| compound | space group | system | theory | bulk modulus [GPa] | experiment |
|---|---|---|---|---|---|
| 4H-silicon carbide | - | started as P63mc | PBE | 213 | bulk modulus 220 GPa (4H, 300 K, adiabatic, from measured elastic constants) |
| orthorhombic Ni₃Ag₃GaBi | Pmm2, #25 | - | PET-OMat-S (machine-learned potential) | 82 | - |